Computed values

When HP3-SiS2 is calculated with a fit to the RPA's screening (on r2SCAN's bands), the inverse range of the screening is 1.25 Å⁻¹.
We ran anisotropic Eliashberg theory in r2SCAN on ScMgIn in #194 and found that its superconducting temperature by anisotropic Eliashberg theory in r2SCAN, with any correction for spin-orbit coupling is 0.0 K.
When orthorhombic ZnGeN2 in Pna21 is calculated with DFT-HSE06, the lattice thermal conductivity in its best direction at 300 K by the Boltzmann equation in HSE06 is 66.36 W/(m K) and the rise in the lattice thermal conductivity in HSE06 at 300 K with one isotope of each element is 7.8 %.
We ran r2SCAN+rVV10 on the (010) surface of CuCdGaS3 in Cc and found that its ionization energy is 5.25 eV.
We ran r2SCAN+rVV10 on Zr2Co2Zn in #127 and found that its density is 7.59 g/cm³, its energy above competing phases is 89 meV/atom, its cohesive energy is 4.95 eV/atom and its states at Fermi level is 0.58 per eV per atom.
We ran DFT-r2SCAN on BaSrZn in P4/nmm and found that its phonon-limited resistivity at 300 K along the best direction is 36.32 μΩ cm.
When antiperovskite La3InO in #221 is calculated with phonons alone in r2SCAN, at 300 K, the mean free path of electrons at 300 K in r2SCAN, with any correction for spin-orbit coupling is 7.5 nm and the phonon-limited resistivity at 300 K is 26.64 μΩ cm.
We ran r2SCAN, of the electrons alone, at long wavelengths on Ba2BiInSe5 in Cmc21 and found that its birefringence is 0.257 and its refractive index is 2.711.
We ran r2SCAN+rVV10 on PbCu2HgTe2S2 in #5 and found that its bulk modulus is 57 GPa.
We ran DFT-r2SCAN on Mo3MnB4 in #6 and found that its shear modulus is 186 GPa and its Young's modulus is 455 GPa.
When In4GeS3 in I4/mmm is calculated with G0W0 from r2SCAN, the narrowing of the bands at the Fermi level by G0W0 from r2SCAN is -2 %, the occupied bandwidth by G0W0 from r2SCAN is 7.58 eV and the quasiparticle weight Z at the Fermi level by G0W0 from r2SCAN is 0.74.
When a (10-2)-oriented surface of Pt4Cu5Al in #2 is calculated with DFT-r2SCAN, the work function is 5.13 eV.